Simulation summary

formula & space group & system & functional & magnetic moment [μB per atom] \\
\hline
MgMn2SSe2 & Imm2 & on the lattice of MgZn2SSe2 & HSE06 hybrid DFT & 1.67 \\